compound, symmetry, case, method, surface energy γ [J/m^2]
PtSn4, Ccce, "(001) surface, 6.4 Å film", PET-OMAD-S (machine-learned potential), 0.76